{"compound": "double perovskite AlNbO₆Sr₂", "method": "r2SCAN", "net magnetic moment [μB per atom]": 0.0}
{"compound": "CsCu2InTe3", "space_group": "Ama2", "method": "r2SCAN+rVV10", "net magnetic moment [μB per atom]": 0.0}